{"compound": "PtSeTe", "space_group": "No. 156", "system": "2D sheet, 5-layer", "method": "DFT (PBEsol)", "density of states within about 0.2 eV of the Fermi level [states/eV per atom]": 0.321}
{"compound": "WMo", "space_group": "No. 74", "system": "(010) surface plane, t_film = 6.7 Å", "method": "DFT (PBE)", "density of states within about 0.2 eV of the Fermi level [states/eV per atom]": 0.934}
{"compound": "WMoSi4", "system": "(100)-oriented film, approximately 8 Å in thickness, {001}-oriented with respect to the parent tetragonal axes", "method": "DFT (r2SCAN)", "density of states within about 0.2 eV of the Fermi level [states/eV per atom]": 0.415}
{"compound": "rock-salt InN", "space_group": "Fm-3m", "method": "DFT (PBE)", "remark": "doubtful", "density of states within about 0.2 eV of the Fermi level [states/eV per atom]": 0.026}
{"compound": "CoGe", "space_group": "Pm-3m", "system": "(110) surface, 10.2 Å film", "method": "AM05", "density of states within about 0.2 eV of the Fermi level [states/eV per atom]": 0.732, "spin polarisation near the Fermi level [%]": -1.53, "largest spin moment on one atom [μB]": 0.546}
{"compound": "rutile tungsten(IV) oxide", "system": "(100) surface plane, t_film = 12.4 Å", "method": "r²SCAN+rVV10", "density of states within about 0.2 eV of the Fermi level [states/eV per atom]": 0.320}
{"compound": "CoNi2", "space_group": "No. 164", "method": "DFT-LDA", "density of states within about 0.2 eV of the Fermi level [states/eV per atom]": 1.190, "mean Fermi velocity [10⁵ m/s]": 3.083, "spin polarisation near the Fermi level [%]": -73.60, "largest spin moment on one atom [μB]": 1.716}
{"compound": "PdNi3", "space_group": "No. 47", "system": "(110) surface plane, t_film = 4.1 Å", "method": "DFT (PBEsol)", "density of states within about 0.2 eV of the Fermi level [states/eV per atom]": 1.956, "spin polarisation near the Fermi level [%]": -77.80, "largest spin moment on one atom [μB]": 0.745}